First-principles data

Calculations on Mn2NiPtS4O16 (space group No. 12) with HSE (remark: doubtful: it includes the strain energy of another functional's geometry) yield an energy of mixing from MnNiS2O8 and MnPtS2O8 in the P-3m1 structure of 7.276 meV/atom.